compound & case & method & remark & result \\
\hline
Pca2₁ HfO$_{2}$ with 6.25% Ti on the cation sites & ε = 0% (biaxial), (111) film, Hf$_{30}$Ti$_{2}$O$_{64}$ SQS supercell, uniform P reversal, spacer and polar layers trading places & DFT-r2SCAN & not checked against measurements & switching barrier E$_{b}$ 49.0 meV per formula unit; total energy change on polarization reversal with the dopant configuration frozen 0.0 meV per formula unit; ½ΔP on switching, c-axis component 51.3 μC/cm² \\
hydroxylated m-HfO$_{2}$($\bar{1}$11) with 2.3 terminal OH, 2.3 bridging OH and 2.3 H$_{2}$O per nm² & surface O atom (bonded to H and Hf; accepting 2 H bonds from O; 0.3 Å below the surface's top heavy atom; one of 3 alike) & r²SCAN on r²SCAN+rVV10 geometries & - & atoms-in-molecules (AIM) charge on O in the ground state -1.31 e; Bader atomic charge q(O) in the core-hole final state, hole charge counted -0.80 e \\
intermediate in the gas-phase ligand metathesis MoCl$_{4}$ + Al(CH$_{3}$)$_{3}$ → Mo(CH$_{3}$)Cl$_{3}$ + Al(CH$_{3}$)$_{2}$Cl & spin triplet, original bonds retained alongside the new ones & PBE0-D3(BJ)//ωB97X-D3(BJ) (ωB97X-V for some structures) & not checked against measurements & enthalpy relative to the separated reactants at 298 K -84.1 kJ/mol \\
one Sn atom on a perfect, vacancy-free 1T-SnS$_{2}$ ML sheet (freestanding) & - & RPBE on r²SCAN+rVV10 geometries & not checked against measurements; may not be converged; the highest hop lies on one face, not in the crossing & energy barrier for passing through the monolayer from the landing site 1.47 eV \\
clean β2(2×4) reconstruction of GaAs(001) & reaction Ga(CH3)3(g) → Ga(CH3)2* + CH3* (dissociative adsorption; Ga(CH3)2 goes to the As atom and CH3 to the Ga atom) at a threefold atom at the trench's edge and the dimer atom that it bears (bare Ga and bare As), surface supercell of 2.55 nm² & HSE06-D3(BJ)//r²SCAN+rVV10 & not checked against measurements & adsorption energy before reaction, E(adsorbed) − E(separated) -0.79 eV; energy of the product relative to the separated reactants -1.73 eV \\
gas-phase reaction Cu(hfac)(vtms) + HF → CuF(vtms) + Hhfac & hfac: hexafluoroacetylacetonato, vtms: vinyltrimethylsilane & ωB97M(2)//PBE0-D3(BJ) & not checked against measurements & ΔH_298K for the reaction 94.0 kJ/mol \\
bare W(110) surface & reaction [C2H3O2]* + Mo(cht)(CO)3 → [C2H3O2]Mo(cht)(CO)2* + CO (Mo(cht)(CO)3 = tricarbonyl(cycloheptatriene)molybdenum) at a full inhibitor layer of acetic acid (bound by AcOH → C2H3O2* + ½ H2; 7.4 per nm²), supercell area of 1.48 nm² & r²SCAN+rVV10 & an unconfirmed saddle & QTAIM charge of the reacting O atom at the transition state -1.26 e; QTAIM charge of the reacting Mo atom at the transition state 1.40 e; QTAIM charge of the reacting C atom at the transition state 1.07 e \\
RhH(PF$_{3}$)$_{2}$ + H → Rh(PF$_{3}$)$_{2}$ + H$_{2}$ reaction with all species adsorbed on Rh(111) & - & harmonic transition-state theory on RPBE//rev-vdW-DF2 & a bond is so stretched that an adsorbate may be little more than its pieces; a ligand is bound by another atom than usual; the barrier may be far too high, as the path may not begin at the reactant's lowest pose; no saddle was found on the path & lg(k$_{f}$/s⁻¹) at 200 °C, site-normalised, unit coverages 9.2; lg(k$_{f}$/s⁻¹) at 300 °C, site-normalised, unit coverages 10.1; lg(k$_{f}$/s⁻¹) at 400 °C, site-normalised, unit coverages 10.8 \\
interstitial H in a stack of amorphous HfO$_{2}$ sandwiched between Ti$_{3}$AlC(001) electrodes & distance 9.2 Å to the electrode's outermost atomic plane, interface 1, in the a-HfO$_{2}$ layer, 7.2×10¹³ cm⁻² & DFT-r2SCAN & one site in one model; includes a wider rearrangement of the stack; only one void was searched; not checked against measurements & defect formation energy, E$_{F}$ set by the metal electrode, μ from the total energy of the H$_{2}$ molecule -0.32 eV \\
Cu(acac)2 on hydroxylated α-Al$_{2}$O$_{3}$(0001) (15.3 bridging OH/nm²) & molecular adsorption, coverage 0.73 nm⁻² & r²SCAN+rVV10 & not checked against measurements & E$_{slab}$+ads − E$_{slab}$ − E$_{ads}$,free -1.94 eV \\
silicon & interstitial H atom neighboring an Ag substitutional (H$_{i}$–Ag$_{Si}$), net spin moment: 1 μB for charge +1, 2 μB for charge 0 & HISS & the spin is unsure; such barriers missed their lab check, and real ones can be far lower & Marcus barrier for electron capture in charge state +1 2.12 eV; Marcus barrier height for hole trapping at the defect with charge 0 0.05 eV \\
interstitial O in a stack of amorphous SiO2 between Ru(0001) electrodes with 1.1 more O per nm² & 1.2 Å from the electrode's outer plane at interface 1, 10.5×10¹³ per cm² & LAK & one site in one model & Bader electrons gained by the electrode from the defect -0.95; oxygen Bader charge -0.96 e \\
CH$_{3}$C(CH)CH$_{3}$(ads) → CH$_{3}$C(CH)CH$_{2}$(ads) + H(ads) on hexagonal MoSi$_{2}$(10$\bar{1}$1) (Si termination) & - & optB88-vdW//rev-vdW-DF2 & the same calculation in rev-vdW-DF2 missed its lab check; the barrier may be too low, as DFT didn't follow the whole path & E$_{a}$ from the adsorbed reactant 1.10 eV \\
the reaction CHCHCCHCH* → CHCHCCH* + CH* on Cu(111) & - & harmonic transition-state theory on r²SCAN+rVV10//rev-vdW-DF2 & the same calculation in rev-vdW-DF2 missed its lab check on barriers & log10(k$_{f}$/s⁻¹) at 200 °C -9.6; log10(k$_{f}$/s⁻¹) at 300 °C -5.6; log10(k$_{f}$/s⁻¹) at 400 °C -2.8; log₁₀(k_−1/s⁻¹), reverse step, per site with θ = 1 for each reacting adsorbate, T = 300 °C 6.1 \\
SiF adsorbed on the Mo(321) surface & - & rev-vdW-DF2 & - & d$_{min}$(Si–Mo), adsorbate Si to surface Mo 2.52 Å; intra-adsorbate F–Si bond length 1.63 Å \\
amorphous GaZnO_x (Ga/Zn = 1/2) & Zn atom (bonded to 3 O and 1 H; to 4 O without the defect; 1.69 Å from the defect) at an O vacancy holding one H (charge -1; as H on metal; the missing O was bonded to 4 Zn; nearest metals Zn at 1.6 Å, Zn at 1.8 Å, Zn at 1.9 Å, Zn at 2.1 Å and Zn at 2.9 Å) & HSE06 on r²SCAN geometries & such values missed their lab check; a learned potential made the glass; it may ionize in a larger cell; metals trap two of the electrons, and in HSE06 such forms are almost never as stable as charge +1 & ⁶⁷Zn NQCC (C_Q) 20.1 MHz \\
the aqueous conversion of [Mn(C2H3N3)(H2O)5]²⁺ (octahedral, sextet, ligand bound by 1 ring N, protonated at ring N) to [Mn(C2H3N3)(H2O)4]²⁺ (trigonal bipyramidal, sextet, ligand bound by 1 ring N, protonated at ring N) & balanced by liquid water; ligand, in any protonation state: 1,2,4-triazole & r²SCAN-D4/SMD//B3LYP-D4 with no outer waters & not checked against measurements & change in standard Gibbs free energy at 25 °C 17.1 kJ/mol \\
reaction MnH(CO)$_{3}$(g) + e⁻ → MnH(CO)$_{2}$⁺(g) + CO(g) + 2e⁻ & - & CCSD(T)//ωB97X-D3(BJ) & not checked against measurements; a large triples correction; a ground state's spin is unsure; spin-contaminated & thermodynamic energy threshold E$_{thr}$ at 0 K 7.50 eV \\
4H-polytype SiC(000$\bar{1}$) otherwise covered by H & reaction CH3* → CH2* + H* (decomposition of an adsorbed fragment; the group's H moves to a surface C atom that is two bonds from its site) at two neighbouring top atoms (C-CH3 and bare C), surface supercell of 0.98 nm² & r²SCAN+rVV10 & - & length of the newly formed H-C bond in the product 1.10 Å \\
the reaction SiFI3* → SiFI2* + I* on Si-terminated CoSi2(111) & - & harmonic transition-state theory on r²SCAN+rVV10//rev-vdW-DF2 & the same calculation in rev-vdW-DF2 missed its lab check on barriers & log10(k$_{f}$/s⁻¹) at 200 °C 6.5; log10(k$_{f}$/s⁻¹) at 300 °C 7.7; log10(k$_{f}$/s⁻¹) at 400 °C 8.5; log₁₀(k_−1/s⁻¹), reverse step, per site with θ = 1 for each reacting adsorbate, T = 300 °C -6.8; log10 of the reaction probability per gas-surface collision at 300 °C -4.3 \\
Σ5 (210)[001] symmetric tilt grain boundary in C11b WSi2 & - & DFT-PBEsol & not checked against measurements & grain boundary energy 1.703 J/m² \\
Pca2_1 Hf$_{0.5}$Zr$_{0.5}$O$_{2}$:Mo with 12.5% Mo and 6.25% charge-compensating vacancies, both on the cation sublattice & fully relaxed, one Zr$_{14}$Hf$_{12}$Mo$_{4}$O$_{64}$ special quasirandom structure (SQS), single-domain, x_1 along the long axis and x_3 along P, with P referenced to fluorite & r²SCAN+rVV10 & not checked against measurements; functionals disagree widely & piezoelectric stress constant e33 -1.21 C/m² \\
cubic diamond (carbon) & interstitial Pd atom (Pd$_{i}$), in the most stable geometry along its diffusion pathway & DFT-PBEsol & the same calculation in r2SCAN missed its lab check & Ω$_{rel}$ at q = 0 22.8 Å3 \\
2×1-reconstructed clean Ge(001) & reaction AsH3(g) → AsH2* + H* (dissociative adsorption) at neighbouring atoms of two dimers in one row (bare Ge and bare Ge), surface supercell of 2.56 nm² & transition-state theory on rev-vdW-DF2//r²SCAN+rVV10 & r2SCAN+rVV10 missed its lab check on barriers & log10 of the rate in s⁻¹ per unoccupied site for gas-phase reactant at 1 Torr crossing the barrier at 300 °C 3.4; log10 of the rate in s⁻¹ per unoccupied site for gas-phase reactant at 1 Torr crossing the barrier at 400 °C 3.2; log10 of the rate in s⁻¹ per unoccupied site for gas-phase reactant at 1 Torr crossing the barrier at 500 °C 3.1; log10 k (s⁻¹) for barrier crossing from the adsorbed state, 300 °C 9.0; log10 k (s⁻¹) for barrier crossing from the adsorbed state, 400 °C 9.5; log10 k (s⁻¹) for barrier crossing from the adsorbed state, 500 °C 9.9 \\